Calculated properties

reduced-density amorphous InGaZnO4 (ρ = 5.24 g cm⁻³), O atom (neighbours Zn at 1.93 Å (which has 3 O), In at 2.11 Å (5 O), In at 2.14 Å (5 O); 3.42 Å from the defect) at an O vacancy (charge +2; the missing O was bonded to 2 Ga and 1 Zn; nearest metals Ga at 2.2 Å, Zn at 2.3 Å, Ga at 2.6 Å, Zn at 3.0 Å and Ga at 3.3 Å), broadening of 1 eV, energy axis shifted so the ZnO peak matches experiment
functional: r²SCAN with a full core hole
remark: such values missed their lab check; a learned potential made the glass; the structure isn't a minimum in HSE06; includes a lasting rearrangement of the glass
oxygen K-edge photoabsorption onset (defined by σ reaching 0.25 Mb): 530.80 eV
O K-edge XAS intensity-weighted average energy (IWAE, 528–548 eV): 538.41 eV
energy position of peak 1 of 4 in the O K-edge X-ray absorption near-edge structure: 532.2 eV
E_peak (O K-edge XAS, 2nd of 4 peaks): 534.7 eV
O K-edge photoabsorption peak location (no. 3 of 4): 536.9 eV
O K-edge XANES peak energy (peak 4 of 4): 541.4 eV